Relaxed structures from a DFT study of P on Si's site at the C core of the 90° Shockley partial in SiC (F-43m)

They can include metastable forms and reference structures, such as a clean host or a free molecule. Learned potentials proposed many of the starting structures, and made any amorphous part.

The defect in the dipole's cell (C288PSi287, charge +1), relaxed in r2SCAN:
576
Lattice="15.0888 -15.1411 0.0158 16.9147 15.1411 -0.0209 0 0 12.3218" pbc="T T T"
Si 17.458 -12.286 0.011
C 12.054 -10.414 0.01
Si 13.838 -9.778 0.009
C 8.443 -7.881 0.017
C 13.823 -7.882 0.006
Si 15.608 -7.255 0.005
C 15.646 -5.363 0.005
C 20.927 -5.379 0.005
Si 22.698 -4.787 0.023
Si 6.601 -4.695 0.011
Si 17.431 -4.736 0.002
C 22.75 -2.887 0.027
C 27.844 -2.916 0.007
C 6.525 -2.804 0.006
C 12.198 -2.822 0.001
C 17.54 -2.844 0.001
Si 2.875 -2.196 0.011
Si 14.035 -2.197 0.003
C 2.614 -0.309 0.032
C 14.302 -0.313 0.006
Si 0.81 0.321 0.004
Si 6.05 0.361 0.017
C 16.277 2.212 -0.002
C 27.268 2.158 0.005
Si 29.047 2.831 -0.007
Si 12.822 2.9 -0.001
C 18.152 4.734 0.001
C 23.549 4.68 0.03
C 12.866 4.765 0.005
Si 25.354 5.334 0.004
Si 14.627 5.379 0.002
Si 19.948 5.353 0.004
C 9.339 7.243 -0.004
C 19.968 7.249 0.004
C 14.636 7.256 0.005
Si 11.104 7.851 0.018
Si 16.399 7.889 0
Si 21.757 7.887 0.007
C 11.081 9.715 0.046
C 16.363 9.775 -0.004
C 21.732 9.787 -0.003
Si 12.828 10.355 0.005
Si 18.128 10.409 -0.007
C 18.03 12.297 -0.015
Si 14.471 12.907 -0.017
Si 10.915 0.501 0.138
Si 23.547 2.76 0.063
Si 24.525 -2.327 0.168
C 25.041 -0.505 0.598
Si 8.814 0.505 1.166
C 26.582 -0.493 1.316
C 9.411 -2.732 1.449
C 13.052 -12.935 1.547
C 14.738 -10.406 1.549
C 20.03 -10.367 1.53
Si 16.506 -9.772 1.547
C 11.131 -7.886 1.547
C 16.491 -7.884 1.545
C 21.775 -7.882 1.537
Si 12.931 -7.253 1.548
Si 18.261 -7.254 1.543
Si 23.546 -7.296 1.549
C 12.968 -5.351 1.547
C 18.292 -5.369 1.543
C 7.55 -5.299 1.548
Si 20.065 -4.762 1.544
Si 9.368 -4.66 1.508
Si 14.773 -4.729 1.546
C 20.148 -2.87 1.539
C 14.884 -2.834 1.548
Si 11.339 -2.15 1.527
Si 16.699 -2.205 1.538
C 22.147 -0.361 1.537
C 16.954 -0.317 1.534
Si 18.765 0.324 1.484
Si 30.174 0.312 1.511
C 3.26 2.228 1.533
C 13.647 2.221 1.541
C 18.953 2.202 1.525
C 8.448 2.319 1.465
Si 20.776 2.801 1.516
Si 4.982 2.903 1.516
Si 10.199 2.947 1.524
Si 15.421 2.853 1.54
C 15.494 4.738 1.542
C 20.848 4.697 1.549
C 26.244 4.666 1.539
C 10.219 4.796 1.538
Si 6.696 5.4 1.507
Si 11.988 5.381 1.544
Si 17.271 5.371 1.54
C 17.29 7.259 1.541
Si 13.747 7.873 1.547
Si 19.07 7.891 1.541
C 13.713 9.75 1.548
C 19.041 9.785 1.536
Si 15.463 10.395 1.536
Si 20.821 10.43 1.536
C 15.37 12.28 1.524
Si 17.109 12.93 1.523
C 16.885 14.821 1.519
Si 14.815 -12.296 1.55
Si 11.134 -9.802 1.552
Si 7.545 -7.231 1.559
C 23.542 -5.445 1.557
Si 25.293 -4.842 1.624
C 3.825 -2.815 1.555
Si 21.918 -2.293 1.559
Si 26.966 -2.33 1.554
Si 5.61 -2.144 1.568
C 5.336 -0.258 1.613
C 11.759 -0.298 1.589
Si 3.48 0.343 1.564
Si 13.501 0.33 1.559
Si 26.28 2.732 1.551
Si 22.654 5.325 1.567
C 11.988 7.244 1.556
C 22.667 7.246 1.55
C 25.262 -2.996 1.713
C 24.386 2.105 1.658
Si 23.943 0.241 1.878
C 9.094 -0.276 2.893
Si 8.602 -2.104 3.021
C 29.275 -0.336 3.011
P 21.348 0.262 3.01
Si 27.403 0.265 2.965
Si 7.577 2.947 3.014
C 7.579 4.802 3.042
C 15.714 -12.927 3.089
Si 17.465 -12.287 3.092
C 12.051 -10.421 3.089
C 17.395 -10.402 3.087
Si 13.836 -9.781 3.088
Si 19.149 -9.762 3.081
C 8.44 -7.889 3.097
C 13.824 -7.885 3.086
C 19.131 -7.888 3.082
Si 15.609 -7.256 3.085
Si 20.894 -7.278 3.08
Si 10.237 -7.231 3.084
C 15.649 -5.363 3.084
C 20.903 -5.416 3.084
C 10.257 -5.303 3.071
Si 22.67 -4.854 3.091
Si 12.082 -4.703 3.087
Si 17.434 -4.737 3.083
Si 6.653 -4.638 3.094
C 22.677 -3.022 3.088
C 27.847 -2.902 3.101
C 12.168 -2.804 3.096
C 17.544 -2.839 3.08
C 6.647 -2.67 3.092
Si 2.867 -2.199 3.089
Si 14.026 -2.19 3.09
Si 19.335 -2.237 3.077
C 2.623 -0.308 3.087
C 14.303 -0.306 3.111
C 19.61 -0.306 3.057
Si 0.823 0.322 3.071
Si 10.865 0.348 3.091
Si 16.106 0.328 3.085
C 21.629 2.089 3.091
C 11.015 2.238 3.059
C 16.284 2.213 3.078
C 27.244 2.163 3.066
C 5.822 2.351 3.068
Si 18.077 2.847 3.073
Si 29.037 2.82 3.061
Si 12.787 2.856 3.076
C 12.845 4.736 3.083
C 18.157 4.735 3.078
C 23.537 4.665 3.13
Si 25.354 5.325 3.087
Si 9.341 5.399 3.073
Si 14.616 5.364 3.082
Si 19.953 5.357 3.082
C 14.628 7.245 3.085
C 9.337 7.254 3.082
C 19.977 7.259 3.08
Si 11.107 7.846 3.102
Si 16.395 7.883 3.081
Si 21.771 7.904 3.085
C 11.09 9.7 3.129
C 16.359 9.77 3.077
C 21.763 9.826 3.076
Si 12.828 10.357 3.094
Si 18.124 10.406 3.074
C 18.025 12.295 3.064
Si 14.466 12.916 3.056
Si 6.013 0.501 3.215
Si 23.555 2.747 3.192
Si 24.361 -2.356 3.264
C 23.834 -0.508 3.729
Si 8.106 0.51 4.25
C 22.289 -0.483 4.35
C 26.727 -0.381 4.547
C 8.438 2.321 4.549
C 13.038 -12.939 4.623
Si 14.81 -12.301 4.628
C 14.734 -10.409 4.629
C 20.029 -10.363 4.63
Si 11.152 -9.78 4.63
Si 16.504 -9.775 4.627
C 11.14 -7.873 4.623
C 16.488 -7.887 4.626
C 21.777 -7.879 4.621
Si 18.258 -7.257 4.623
Si 23.546 -7.285 4.637
Si 7.544 -7.233 4.638
Si 12.936 -7.248 4.625
C 12.974 -5.351 4.622
C 18.287 -5.375 4.624
C 23.544 -5.427 4.644
C 7.55 -5.303 4.633
Si 20.059 -4.773 4.623
Si 9.365 -4.663 4.623
Si 14.776 -4.729 4.624
C 20.135 -2.89 4.621
C 3.807 -2.833 4.623
C 14.89 -2.839 4.623
C 9.404 -2.735 4.619
Si 21.9 -2.34 4.602
Si 26.962 -2.274 4.631
Si 16.7 -2.205 4.622
Si 5.575 -2.145 4.628
C 16.956 -0.318 4.613
Si 3.418 0.334 4.646
Si 13.437 0.341 4.647
Si 18.746 0.328 4.617
Si 30.154 0.309 4.571
C 3.253 2.228 4.622
C 13.636 2.222 4.62
C 18.942 2.207 4.618
Si 15.419 2.849 4.618
Si 20.758 2.812 4.634
Si 26.345 2.809 4.638
Si 4.978 2.909 4.62
Si 10.193 2.902 4.598
C 15.492 4.735 4.621
C 20.841 4.705 4.62
C 26.278 4.71 4.623
C 10.215 4.768 4.609
Si 6.698 5.399 4.593
Si 11.982 5.371 4.626
Si 17.271 5.367 4.62
C 11.986 7.236 4.638
C 17.289 7.255 4.62
C 22.664 7.253 4.63
Si 13.747 7.867 4.627
Si 19.069 7.886 4.62
C 13.716 9.742 4.627
C 19.037 9.778 4.613
Si 15.462 10.396 4.616
Si 20.815 10.421 4.614
C 15.369 12.286 4.602
Si 17.11 12.931 4.602
C 16.888 14.823 4.584
Si 25.302 -4.828 4.683
C 25.277 -2.973 4.738
Si 11.296 -2.153 4.651
C 5.163 -0.283 4.682
C 11.579 -0.268 4.694
C 24.557 2.138 4.745
Si 22.647 5.338 4.651
Si 24.99 0.259 4.961
C 7.826 -0.284 5.961
Si 8.32 -2.137 6.093
C 19.633 -0.337 6.106
C 29.359 -0.34 6.125
Si 21.488 0.272 6.067
Si 27.568 0.263 6.082
C 21.686 2.158 6.138
C 5.873 2.256 6.144
Si 7.587 2.934 6.102
C 7.578 4.791 6.128
Si 9.343 5.387 6.148
C 18.03 12.297 6.146
Si 14.471 12.907 6.143
C 15.708 -12.927 6.171
Si 17.458 -12.286 6.172
C 12.054 -10.414 6.171
C 17.394 -10.397 6.168
Si 13.838 -9.778 6.17
Si 19.147 -9.744 6.162
C 8.443 -7.882 6.178
C 13.823 -7.882 6.167
C 19.137 -7.868 6.163
Si 15.608 -7.255 6.167
Si 20.906 -7.256 6.161
Si 10.242 -7.239 6.165
C 15.646 -5.363 6.166
C 20.928 -5.378 6.166
C 10.273 -5.327 6.151
Si 22.699 -4.783 6.179
Si 6.601 -4.695 6.172
Si 12.091 -4.714 6.162
Si 17.431 -4.736 6.165
C 22.752 -2.882 6.175
C 27.844 -2.916 6.168
C 6.525 -2.804 6.167
C 12.198 -2.822 6.161
C 17.54 -2.844 6.162
Si 2.875 -2.196 6.172
Si 14.035 -2.197 6.163
Si 19.333 -2.224 6.157
C 2.614 -0.309 6.193
C 14.301 -0.313 6.162
Si 0.81 0.321 6.165
Si 16.097 0.325 6.151
Si 6.05 0.361 6.178
C 16.277 2.212 6.159
C 27.267 2.157 6.167
C 11.071 2.347 6.153
Si 18.071 2.848 6.161
Si 23.546 2.76 6.231
Si 29.046 2.831 6.155
Si 12.822 2.9 6.161
C 18.152 4.734 6.161
C 23.548 4.681 6.191
C 12.866 4.765 6.166
Si 25.353 5.334 6.167
Si 14.627 5.379 6.164
Si 19.948 5.352 6.165
C 9.339 7.243 6.158
C 19.968 7.248 6.161
C 14.636 7.256 6.167
Si 11.104 7.851 6.18
Si 16.399 7.889 6.161
Si 21.757 7.887 6.168
C 11.081 9.716 6.207
C 16.363 9.775 6.157
C 21.731 9.787 6.157
Si 12.828 10.354 6.166
Si 18.128 10.409 6.154
Si 24.528 -2.321 6.331
Si 10.915 0.502 6.298
C 25.057 -0.499 6.769
Si 8.814 0.505 7.327
C 26.59 -0.493 7.477
C 9.412 -2.731 7.609
C 22.174 -0.381 7.646
C 8.449 2.319 7.626
C 13.051 -12.935 7.708
Si 14.815 -12.296 7.711
C 14.738 -10.406 7.709
C 20.03 -10.366 7.691
Si 11.133 -9.802 7.713
Si 16.506 -9.772 7.708
C 11.131 -7.885 7.708
C 16.491 -7.884 7.706
C 21.775 -7.88 7.698
Si 12.931 -7.253 7.709
Si 18.261 -7.252 7.705
Si 23.545 -7.291 7.709
Si 7.546 -7.229 7.721
C 12.967 -5.351 7.708
C 18.293 -5.368 7.704
C 23.54 -5.439 7.716
C 7.551 -5.297 7.708
Si 20.066 -4.756 7.706
Si 9.369 -4.659 7.669
Si 14.772 -4.73 7.707
C 20.15 -2.868 7.7
C 3.825 -2.814 7.716
C 14.881 -2.836 7.709
Si 21.922 -2.271 7.713
Si 26.967 -2.329 7.716
Si 11.339 -2.15 7.687
Si 16.695 -2.205 7.701
Si 5.611 -2.144 7.729
C 11.76 -0.298 7.749
C 16.938 -0.317 7.688
Si 3.48 0.343 7.725
Si 13.503 0.329 7.719
Si 18.755 0.314 7.667
Si 30.174 0.312 7.672
C 3.26 2.228 7.694
C 13.648 2.22 7.701
C 18.959 2.2 7.69
Si 26.273 2.731 7.714
Si 20.79 2.81 7.7
Si 4.982 2.903 7.677
Si 10.199 2.947 7.685
Si 15.422 2.851 7.702
C 15.495 4.737 7.703
C 20.846 4.709 7.704
C 26.244 4.667 7.7
C 10.219 4.797 7.699
Si 22.655 5.332 7.73
Si 6.696 5.402 7.668
Si 11.988 5.381 7.705
Si 17.272 5.371 7.702
C 11.988 7.244 7.717
C 17.29 7.259 7.702
C 22.668 7.252 7.71
Si 13.747 7.873 7.708
Si 19.071 7.89 7.701
C 13.713 9.75 7.709
C 19.041 9.785 7.696
Si 15.463 10.395 7.697
Si 20.822 10.43 7.696
C 15.37 12.28 7.685
Si 17.109 12.93 7.684
C 16.886 14.821 7.679
Si 25.292 -4.838 7.785
C 5.336 -0.257 7.774
C 24.383 2.108 7.819
C 25.262 -2.994 7.875
Si 23.923 0.236 8.031
C 9.095 -0.276 9.054
Si 27.404 0.266 9.126
C 15.714 -12.927 9.25
C 12.05 -10.422 9.25
C 17.395 -10.402 9.248
Si 13.835 -9.782 9.248
Si 19.149 -9.762 9.242
C 13.824 -7.887 9.247
C 19.131 -7.888 9.243
Si 15.608 -7.257 9.246
Si 20.894 -7.275 9.241
Si 10.238 -7.229 9.245
C 15.646 -5.366 9.245
C 20.903 -5.415 9.245
C 10.258 -5.301 9.232
Si 12.082 -4.703 9.248
Si 17.43 -4.737 9.244
C 22.675 -3.016 9.248
C 17.536 -2.847 9.241
Si 2.867 -2.199 9.25
Si 19.324 -2.224 9.238
Si 8.603 -2.103 9.182
C 2.623 -0.308 9.248
C 19.55 -0.335 9.218
C 29.276 -0.336 9.172
Si 0.822 0.322 9.232
Si 16.103 0.325 9.248
Si 21.341 0.273 9.181
C 11.015 2.238 9.22
C 16.285 2.212 9.239
C 27.243 2.164 9.227
C 5.822 2.352 9.229
Si 18.082 2.844 9.235
Si 29.035 2.82 9.222
Si 7.577 2.947 9.175
Si 12.788 2.855 9.237
C 12.846 4.736 9.244
C 18.159 4.736 9.239
C 7.579 4.803 9.203
Si 25.354 5.331 9.248
Si 9.341 5.401 9.234
Si 14.617 5.364 9.243
Si 19.955 5.361 9.244
C 14.629 7.245 9.246
C 9.336 7.257 9.242
C 19.978 7.263 9.241
Si 16.395 7.883 9.242
Si 21.772 7.907 9.246
C 16.36 9.77 9.238
C 21.763 9.828 9.237
Si 18.125 10.406 9.235
C 18.025 12.294 9.225
Si 14.466 12.916 9.217
Si 17.465 -12.287 9.253
C 8.443 -7.883 9.257
Si 22.668 -4.845 9.251
Si 6.653 -4.636 9.255
C 27.847 -2.902 9.263
C 12.167 -2.804 9.257
C 6.647 -2.669 9.253
Si 14.024 -2.191 9.251
C 14.3 -0.307 9.273
Si 10.867 0.347 9.252
C 21.658 2.157 9.258
Si 23.534 2.762 9.347
C 23.546 4.682 9.29
Si 11.107 7.847 9.262
C 11.09 9.701 9.289
Si 12.827 10.358 9.255
Si 24.358 -2.348 9.427
Si 6.014 0.501 9.376
C 23.844 -0.512 9.891
Si 8.107 0.511 10.411
C 22.306 -0.5 10.573
C 26.731 -0.379 10.71
Si 30.153 0.309 10.732
C 8.438 2.321 10.71
C 16.887 14.823 10.745
C 13.038 -12.938 10.784
Si 14.809 -12.301 10.789
C 14.734 -10.41 10.79
C 20.029 -10.363 10.791
Si 11.151 -9.779 10.79
Si 16.504 -9.775 10.788
C 11.14 -7.872 10.784
C 16.488 -7.887 10.787
C 21.777 -7.879 10.781
Si 18.258 -7.257 10.783
Si 23.545 -7.282 10.798
Si 7.545 -7.23 10.798
Si 12.936 -7.248 10.786
C 12.973 -5.351 10.783
C 18.287 -5.375 10.784
C 23.542 -5.423 10.806
C 7.55 -5.301 10.794
Si 20.059 -4.769 10.783
Si 25.301 -4.827 10.844
Si 9.366 -4.662 10.784
Si 14.775 -4.73 10.784
C 20.136 -2.892 10.781
C 3.807 -2.833 10.785
C 14.887 -2.84 10.785
C 9.405 -2.734 10.78
Si 21.904 -2.328 10.77
Si 26.96 -2.272 10.793
Si 11.297 -2.153 10.812
Si 16.697 -2.205 10.781
Si 5.576 -2.145 10.79
C 5.163 -0.283 10.843
C 16.944 -0.318 10.783
Si 3.418 0.334 10.807
Si 13.438 0.34 10.81
Si 18.74 0.317 10.76
C 3.253 2.228 10.783
C 13.636 2.222 10.782
C 18.948 2.205 10.778
Si 15.419 2.848 10.777
Si 20.772 2.823 10.778
Si 26.342 2.81 10.798
Si 4.978 2.909 10.781
Si 10.193 2.902 10.758
C 15.492 4.735 10.782
C 20.84 4.719 10.789
C 26.279 4.712 10.783
C 10.214 4.769 10.769
Si 22.648 5.343 10.81
Si 6.698 5.4 10.754
Si 11.982 5.371 10.786
Si 17.272 5.368 10.779
C 11.986 7.236 10.798
C 17.289 7.256 10.781
C 22.665 7.258 10.792
Si 13.747 7.867 10.788
Si 19.07 7.886 10.782
C 13.715 9.742 10.788
C 19.037 9.778 10.775
Si 15.462 10.396 10.777
Si 20.816 10.421 10.775
C 15.368 12.286 10.763
Si 17.11 12.931 10.763
C 25.276 -2.973 10.9
C 11.58 -0.268 10.856
C 24.557 2.142 10.903
Si 24.989 0.261 11.109
C 7.826 -0.284 12.122
Si 21.502 0.269 12.204
Si 27.566 0.264 12.243
C 15.708 -12.927 12.332
C 17.394 -10.398 12.329
Si 19.147 -9.744 12.323
C 19.137 -7.869 12.324
Si 20.906 -7.257 12.322
Si 10.242 -7.239 12.325
C 10.273 -5.327 12.312
Si 12.091 -4.714 12.323
Si 19.334 -2.224 12.31
Si 8.32 -2.137 12.254
C 19.64 -0.337 12.264
C 29.357 -0.339 12.288
Si 16.098 0.325 12.314
C 21.688 2.156 12.299
C 5.873 2.256 12.305
C 11.071 2.347 12.314
Si 18.071 2.848 12.311
Si 7.587 2.934 12.262
C 7.578 4.791 12.288
Si 9.343 5.387 12.308
